Computed values

Within hybrid DFT (HSE06), Cd on Al's site in wurtzite AlN in P63mc (in its lowest form at each charge) (remark: not checked against measurements) is found to have a CTL (+1/0) referenced to the valence band edge, cell volume changed hydrostatically by -1.5% of 0.359 eV, a CTL (+1/0) referenced to the valence band edge, cell volume changed hydrostatically by +1.5% of 0.370 eV, an ε(+1/0) − E_VBM at -2% biaxial (001) strain of 0.600 eV, an ε(+1/0) − E_VBM at +2% biaxial (001) strain of 0.151 eV, a (+1/0) charge transition level above the VBM at -1% strain under uniaxial stress along [100], most favorable defect orientation of 0.445 eV and a (+1/0) charge transition level above the VBM at +1% strain under uniaxial stress along [100], most favorable defect orientation of 0.361 eV.
Mg at the Si position (Mg_Si) in 3C-SiC (most stable configuration of each charge state) was studied in hybrid DFT (HSE06) (remark: not checked against measurements), where its CTL (-1/-2) referenced to the valence band edge, cell volume changed hydrostatically by -1.5% equals 1.280 eV, its CTL (-1/-2) referenced to the valence band edge, cell volume changed hydrostatically by +1.5% equals 1.265 eV, its ε(-1/-2) − E_VBM at -2% (001) biaxial strain, lowest-energy orientation equals 1.223 eV, its ε(-1/-2) − E_VBM at +2% (001) biaxial strain, lowest-energy orientation equals 1.122 eV, its (-1/-2) charge transition level above the VBM at -1% strain under uniaxial stress along [110], most favorable defect orientation equals 1.233 eV and its (-1/-2) charge transition level above the VBM at +1% strain under uniaxial stress along [110], most favorable defect orientation equals 1.248 eV.
Within hybrid DFT (HSE06), the N–Ge complex (N_Si–Ge_Si) in Si (most stable configuration of each charge state) is found to have a CTL (+1/0) referenced to the valence band edge, cell volume changed hydrostatically by -1.5% of 0.378 eV, a CTL (+1/0) referenced to the valence band edge, cell volume changed hydrostatically by +1.5% of 0.288 eV, an ε(+1/0) − E_VBM at -2% (001) biaxial strain, lowest-energy orientation of 0.298 eV, an ε(+1/0) − E_VBM at +2% (001) biaxial strain, lowest-energy orientation of 0.080 eV, a (+1/0) charge transition level above the VBM at -1% strain under uniaxial stress along [110], most favorable defect orientation of 0.228 eV and a (+1/0) charge transition level above the VBM at +1% strain under uniaxial stress along [110], most favorable defect orientation of 0.224 eV.
Within hybrid DFT (HSE06), the vacancy–N complex (V_O–N_O) in monoclinic HfO2 in P2_1/c (most stable configuration of each charge state) (remark: the supercell may bias an open shell's anisotropy; not checked against measurements) is found to have a CTL (+1/0) referenced to the valence band edge, cell volume changed hydrostatically by -1.5% of 4.046 eV, a CTL (+1/0) referenced to the valence band edge, cell volume changed hydrostatically by +1.5% of 4.074 eV, an ε(+1/0) − E_VBM at -2% biaxial (001) strain of 4.117 eV, an ε(+1/0) − E_VBM at +2% biaxial (001) strain of 4.051 eV, a defect level E(+1/0) − Ev, uniaxially stressed along [100] to -1% strain of 4.077 eV and a defect level E(+1/0) − Ev, uniaxially stressed along [100] to +1% strain of 4.033 eV.